compound; symmetry; system; method; remark; surface energy [J/m2]
Ba3Ge4; Immm; (100) surface, 6.4 Å film; HSE06 hybrid DFT; doubtful: it includes the strain energy of another functional's geometry; 0.50
(11-20) BiKTe2 surface; No. 166; thickness t = 6.8 Å; HSE12; doubtful: it includes the strain energy of another functional's geometry; 0.42
Ti4AuAsN2; P-6m2; (11-20) surface, 6.1 Å film; rev-vdW-DF2; doubtful: it includes the strain energy of another functional's geometry; 2.02
(110) Mn5MoV4 surface; No. 123; thickness t = 4.0 Å; HSE06 hybrid DFT; doubtful: it includes the strain energy of another functional's geometry; 3.54